Calculated properties

Formula & Space group & System & Theory & Remark & θ$_{D}$ from the mean sound velocity [K] \\
\hline
Mn$_{2}$Rh$_{5}$Cu & I4/mmm, no. 139 & - & PET-OMat-S (machine-learned potential) & not the ground state & 429.1 \\
Rb2CaMgBi2 & P-4m2 & - & PBEsol & - & 146.3 \\
PdPt$_{5}$B$_{2}$ & Immm, no. 71 & lattice parameters set to PdNi$_{5}$B$_{2}$ values & PBEsol & - & 371.7 \\
La$_{4}$Au$_{3}$Ge & Pmm2, no. 25 & - & HSE06 & - & 153.2 \\
Ta3Mo4 & R3m & - & EAM (force field) & - & 352.8 \\
SrY2Se4 & P2/m & - & HSE06 & - & 259.7 \\
PbLaFeSnO$_{6}$ & Pc, no. 7 & - & HSE06 & not the ground state & 432.7 \\
AgCu$_{2}$Al & P4/mmm, no. 123 & - & PBEsol & - & 322.7 \\
MnZnF$_{4}$ & P-1, no. 2 & - & r2SCAN & not the ground state & 374.4 \\
BaIn & P-1, no. 2 & - & r2SCAN & - & 139.7 \\
Ca2MgAu2 & Immm & - & PBEsol & - & 204.6 \\
Au$_{5}$Sn & P2/m, no. 10 & - & PBEsol & - & 134.8 \\